Computed values

crystal & space group & system & method & remark & work function [eV] \\
\hline
MgNbOsGa & F-43m & (110) surface, 19.9 Å film & DFT (r2SCAN) & - & 4.2 \\
BaMg & - & (101) slab, about 12 Å thick, with Ca for the outermost Ba & v2-sregTM & - & 3.0 \\
BaGa$_2$Al$_4$ & - & (110) slab, about 9 Å thick (on the ordered crystal's own axes), with In for the outermost Ga & hybrid DFT (HSE06) & - & 3.9 \\
Pt$_2$Ag$_3$ & P4$_2$/m & (110)-oriented surface, 8.9 Å film & hybrid DFT (HSE06) & - & 4.7 \\
ScTiCu$_4$Al$_2$ & I4$_1$/amd & (110)-oriented surface, 6.4 Å film & hybrid DFT (HSE06) & - & 4.0 \\
ordered Zr$_{0.5}$Ti$_{0.5}$Si$_2$ & Pmma & (100)-oriented surface, 7.2 Å film & DFT (r2SCAN) & - & 4.4 \\
Ca$_3$Mg$_2$Ag & P4/mmm & (110)-oriented surface, 10.5 Å film & r2SCAN+D3(BJ) & - & 3.0 \\
RhPd & - & (0001) slab, about 9 Å thick ({0001} on the underlying hexagonal axes), with Au for the outermost Pd & DFT (LDA) & - & 5.4 \\
Ti2In5 & - & (100) film, about 10 Å thick, with Cd for the outermost In & HSE12s & doubtful & 3.7 \\
Fe5Ga & C2/m & (100) surface, 6.9 Å film & DFT (r2SCAN) & - & 4.0 \\
ScNiC2 & - & (100) film, about 8 Å thick & DFT (r2SCAN) & - & 3.8 \\
Sc4InSnC2 & P-6m2 & (11-20) surface, 5.0 Å film & DFT-PBEsol & - & 3.4 \\
FeBi$_2$ & I4/mcm & (101)-oriented surface, 4.4 Å film & DFT (r2SCAN) & - & 3.9 \\
Ag$_2$CuInS$_4$ & I$\bar{4}$ & (100)-oriented surface, 11.2 Å film & r2SCAN+D3(BJ)-ATM & - & 5.5 \\
V$_4$CuTe$_8$ & F$\bar{4}$3m & (001)-oriented surface, 5.4 Å film & hybrid DFT (HSE06) & - & 5.1 \\
YPd$_2$Au$_8$ & - & (100) slab, about 7 Å thick (on the ordered crystal's own axes), with Ag for the outermost Au & MVS & - & 4.4 \\
La$_2$PtAs$_2$ & P6$_3$/mmc & (10$\bar{1}$0)-oriented surface, 7.5 Å film & hybrid DFT (HSE06) & - & 3.2 \\
FePd2Cu & - & (100) film, about 8 Å thick ({110} on the underlying tetragonal axes), with Zn for the outermost Cu & DFT-PBEsol & - & 4.8 \\
SrPd$_2$ZnAl & I$\bar{4}$m2 & (100)-oriented surface, 8.3 Å film & hybrid DFT (HSE06) & - & 3.7 \\
RbIrTe2 & R-3m & (11-20) surface, 6.2 Å film & SCAN & - & 3.3 \\
Sc$_5$Sb$_4$S & I4/mmm & (110)-oriented surface, 8.6 Å film & DFT-PBEsol & - & 4.0 \\
Mg5In & R32 & (10-10) surface, 7.9 Å film & WC & - & 3.2 \\
Ca$_2$LaZn$_3$ & P4/mmm & (101)-oriented surface, 10.3 Å film & hybrid DFT (HSE06) & - & 3.0 \\
AgCu & R$\bar{3}$m & (11$\bar{2}$0)-oriented surface, 5.5 Å film & vdW-DF-cx & - & 4.1 \\